## Au₂Ag₈InSb [No. 12], at 5 GPa
DFT (r2SCAN) results
remark: doubtful
near-Fermi-level density of states (DOS, window half-width ≈ 0.4 eV): 0.230 states/eV per atom

## Rh₃Au [No. 221]
DFT (r2SCAN) results
near-Fermi-level density of states (DOS, window half-width ≈ 0.4 eV): 1.313 states/eV per atom
spin polarization near the Fermi level: -27.59 %
largest single-site spin moment (m_max): 0.727 μB
ΔE_mix vs. Fm3̄m Au and Fm3̄m Rh: 176.9 meV/atom

## Co₄Al₄SiGe [No. 12]
hybrid DFT (HSE06) results
near-Fermi-level density of states (DOS, window half-width ≈ 0.4 eV): 0.426 states/eV per atom

## AuZn [No. 129]
r2SCAN+SOC results
near-Fermi-level density of states (DOS, window half-width ≈ 0.4 eV): 0.309 states/eV per atom